DFT results

crystal & symmetry & method & remark & conduction-band effective mass [m₀] \\
\hline
AlCsSi & P6$_3$/mmc & r2SCAN & doubtful: the gap is so narrow that the bands may be inverted & 0.18 \\
AgGeLiTe$_4$Zn & I-4 & MS-PBEl & doubtful & 0.25 \\
MgO$_4$SnZn$_2$ & Pmm2 & r²SCAN+rVV10 & - & 0.55 \\
Ba$_2$MgP$_2$ & Cmc2$_1$ & r2SCAN & - & 0.47 \\
Br$_4$HfN$_4$Ti$_3$ & Pm & LDA & - & 1.37 \\
GaGeKSSe$_3$ & P1 & PBEsol+D3(BJ) & - & 0.68 \\
Ba$_4$O$_3$Te & Pm-3m & OFR2 & - & 0.44 \\
BaSb2As2O11 & R-3m & r2SCAN & - & 0.37 \\